Computed values

compound & case & method & remark & O 1s core ionization energy (relative to the vacuum level of the surface with no adsorbate, calibrated using one experimental peak) [eV] & O 1s core-level shift with respect to the substrate line [eV] \\
\hline
α-cristobalite SiO$_2$(101) surface with 4.9 single silanol groups per nm² & surface O atom (bonded to Si, and to Si of the adsorbate; 0.4 Å below the adsorbate-free surface's top heavy atom) beside the adsorbed product of the step O-SiMe3* + SiCl4 → O-SiCl3* + SiMe3Cl (earlier: SiMe3(NMe2) binds at O-H and loses NMe2 as HNMe2), adsorbed at an areal density of 0.61/nm² & PBEsol ΔSCF on r2SCAN+rVV10 geometries & its lab check passed, but had no case like this; the product may have lower forms & 538.39 & 0.45 \\